Computed values

Q: What does DFT-r2SCAN give for an O atom (bonded to 2 In and 2 Zn; 4.00 Å from the defect) at interstitial H (charge -1; as a hydroxyl; nearest metals Zn at 2.5 Å, Zn at 2.6 Å, Zn at 2.7 Å, Zn at 2.8 Å and Zn at 2.9 Å) in amorphous In-Zn oxide (In:Zn = 1:2) (remark: such values missed their lab check; a learned potential made the glass; it may ionize in a larger cell; metals trap two of the electrons, and in HSE06 such forms are almost never as stable as charge +1; includes a lasting rearrangement of the glass)?
A: The NQCC C_Q for ¹⁷O is -3.08 MHz and the quadrupolar asymmetry parameter ηQ is 0.72.